At the r²SCAN level, trigonal MgB$_3$N$_3$Se (P$\bar{3}$, No. 147) shows a crystal density of 2.68 g/cm^3, an E$_{compound}$ − E$_{competing}$ phases of 25 meV/atom and a cohesive energy of the solid of 6.03 eV atom⁻¹.
According to r2SCAN+U+rVV10, YCoTiI7 (C2/m) has a crystal density of 4.73 g/cm^3 and an E$_{compound}$ − E$_{competing}$ phases of 55 meV/atom.
At the r²SCAN level, Ga2IrO5 (P2/m) shows a crystal density of 7.87 g/cm^3, an E$_{compound}$ − E$_{competing}$ phases of 55 meV/atom, a cohesive energy of the solid of 4.98 eV atom⁻¹ and a total DOS at the Fermi energy of 0.10 per eV per atom.
According to r²SCAN, orthorhombic CsAsO$_3$ (Pbcm, No. 57) has a crystal density of 4.41 g/cm^3, an E$_{compound}$ − E$_{competing}$ phases of 30 meV/atom and a cohesive energy of the solid of 4.06 eV atom⁻¹.